Simulation summary

Crystal  Space group  Functional  Volume [Å³ per atom]
Na2UTeO7  Ama2  r2SCAN  13.4
Ba2Au6SiBi  R-3m  r2SCAN  25.5